Computed values

formula  space group  theory  formation energy [eV per atom]
Ag2TmDySe4  Cmm2, no. 35  r2SCAN  -1.43
NaMoO5P  C2/c, no. 15  r2SCAN+U  -2.37
Cu7Pt5  C222, no. 21  r2SCAN  -0.15
Cu2BaS2  P-3m1, no. 164  r2SCAN  -1.04
Ti3CTe  Cmcm, no. 63  r2SCAN  -0.77
RaSbO2Br  Cmcm, no. 63  r2SCAN  -2.15
Pu3Cs2Se6  C2/m, no. 12  r2SCAN+rVV10  -1.77
HfPtAl5  P4/mmm  r2SCAN  -0.60